First-principles data

| Crystal | Theory | Remark | Result |
|---|---|---|---|
| film of hexagonal LaZn₅(0001) on hexagonal Zr(0001) | r2SCAN+rVV10 | - | work of separation W_sep 3.67 J/m2; shortest film–substrate distance 2.83 Å; contact potential across the interface 0.00 eV |
| film of monoclinic TaSe₃(10-1) on orthorhombic IrSi(010) | r2SCAN+rVV10 | - | work of separation W_sep 1.04 J/m2; shortest film–substrate distance 2.27 Å; contact potential across the interface 0.28 eV |
| Sc(0001) bonded to TiAl-terminated Ti₃AlC(111) (antiperovskite type) | r2SCAN+rVV10 | - | work of separation W_sep 3.42 J/m2; work of adhesion (capped at twice the metal surface energy) 3.00 J/m2; contact angle (CA) 0 °; interface distance d_int 2.51 Å |
| Fe₃Si on an amorphous ZrO₂ substrate | r2SCAN with HSE06 band edges | a learned potential made the glass; doubtful | Φ_Bp 3.644 eV |
| Pd(110)/monolayer BiOI contact | r2SCAN+rVV10 with HSE06 band edges | this method failed a lab check: a barrier's change between two contacts, against spectra | Φ_Bp 2.246 eV |
| GaAs/In₀.₃₁₂₅Al₀.₆₈₇₅As₀.₂₅P₀.₇₅ heterojunction, (001) orientation, at the in-plane lattice constant of GaAs | HSE06 + spin-orbit coupling | - | conduction band lineup (In₀.₃₁₂₅Al₀.₆₈₇₅As₀.₂₅P₀.₇₅ measured from GaAs) 0.084 eV; valence band lineup (GaAs measured from In₀.₃₁₂₅Al₀.₆₈₇₅As₀.₂₅P₀.₇₅) 0.669 eV; calculated E_g(GaAs) 1.304 eV; calculated E_g(In₀.₃₁₂₅Al₀.₆₈₇₅As₀.₂₅P₀.₇₅) 2.057 eV |
| film of trigonal HfSe₂(0001) on cubic PbSe(111) | r2SCAN+rVV10 | - | work of separation W_sep 0.23 J/m2; shortest film–substrate distance 3.18 Å; dipole potential step across the interface 0.79 eV |
| film of hexagonal AuSn(0001) on orthorhombic RuP₂(010) | r2SCAN+rVV10 | this method failed a lab check: work of separation | work of separation W_sep 1.16 J/m2 |
| film of α-V₃S(101) on wolframite InNbO₄(010) | r2SCAN+rVV10 | - | shortest film–substrate distance 1.93 Å; dipole potential step across the interface 0.16 eV |
| film of tetragonal PdS(001) on tetragonal HgCdTe₂(001) [zincblende (100)] | r2SCAN+rVV10 | - | work of separation W_sep 0.72 J/m2; shortest film–substrate distance 2.39 Å; dipole potential step across the interface 0.91 eV |
| Sn(100) bonded to BeAl₂O₄(100) (olivine type) | r2SCAN+rVV10 | this method failed a lab check: a work of adhesion's change between two substrates | work of separation W_sep 0.87 J/m2; work of adhesion (capped at twice the metal surface energy) 0.87 J/m2; contact angle (CA) 62 ° |
| PtSi on Si(001), with segregated C | r2SCAN | - | interfacial energy per unit area (γ_int) 0.93 J/m2 |
| film of amorphous Hf₀.₅In₀.₅O₁.₅N₀.₁₇ on GaN | r2SCAN with hybrid band edges | a learned potential made the glass; this method failed a lab check: barrier for electrons | electron tunneling barrier -0.337 eV |
| film of trigonal Ag₂F(01-11) on tetragonal AgGaSe₂(101) | r2SCAN+rVV10 | - | shortest film–substrate distance 1.86 Å; dipole potential step across the interface -0.25 eV |
| β-Ga2O3/β-Al0.75In0.25GaO3 on β-Al1.25In0.5Ga0.25O3(−201) | a dielectric-dependent hybrid + spin-orbit coupling | this method failed a lab check: barrier for holes | valence band lineup (β-Ga₂O₃ measured from β-Al₀.₇₅In₀.₂₅GaO₃) -0.082 eV |
| YIr on InGaAs₂(110) | r2SCAN with HSE06 band edges | this method failed its lab check | Φ_Bn -0.32 eV; Φ_Bp 0.84 eV |